ScCuBaS<sub>3</sub> (Cmcm, orthorhombic)
functional: r2SCAN
theoretical E<sub>P</sub> at the smallest direct gap: 0.00 eV

MoCd<sub>2</sub>MgO<sub>6</sub> (R3, rhombohedral)
functional: r2SCAN
theoretical E<sub>P</sub> at the smallest direct gap: 0.19 eV

NbTaO<sub>2</sub>Cl<sub>4</sub> (C2, monoclinic)
functional: r²SCAN+rVV10
theoretical E<sub>P</sub> at the smallest direct gap: 0.01 eV

AgI3 (P-6m2), gap: HSE06, wavelength: 589, thickness: 500
functional: r2SCAN
theoretical E<sub>P</sub> at the smallest direct gap: 0.00 eV

Cd<sub>2</sub>OBr<sub>2</sub> (P3m1, trigonal)
functional: r²SCAN+rVV10
theoretical E<sub>P</sub> at the smallest direct gap: 0.24 eV
theoretical energy of the absorption threshold above the fundamental gap: 0.95 eV

BaY2Se4 (Pnma)
functional: r²SCAN+rVV10
theoretical E<sub>P</sub> at the smallest direct gap: 0.00 eV

RaLiP (P4/nmm, tetragonal)
functional: r²SCAN+rVV10
theoretical E<sub>P</sub> at the smallest direct gap: 1.46 eV

AlLiC (Pnma, orthorhombic)
functional: r2SCAN
theoretical E<sub>P</sub> at the smallest direct gap: 0.00 eV

Au<sub>3</sub>CsSe<sub>2</sub> (P-3m1, trigonal)
functional: r²SCAN+rVV10
theoretical E<sub>P</sub> at the smallest direct gap: 3.66 eV

Li<sub>7</sub>SbS<sub>6</sub> (R3, rhombohedral)
functional: r2SCAN
theoretical E<sub>P</sub> at the smallest direct gap: 0.42 eV

orthorhombic LuCdInSe₃ (No. 63)
functional: r²SCAN+rVV10
theoretical E<sub>P</sub> at the smallest direct gap: 0.98 eV
theoretical energy of the absorption threshold above the fundamental gap: 0.18 eV

Al<sub>12</sub>Ag<sub>2</sub>Sr<sub>7</sub>O<sub>24</sub> (R3m, rhombohedral)
functional: r2SCAN
theoretical E<sub>P</sub> at the smallest direct gap: 2.95 eV